Computed values

Formula	Space group	Theory	Harmonic mean of the directional hole effective masses [m₀]
ZrTiSe4	Pmmn	DFT (r2SCAN)	0.253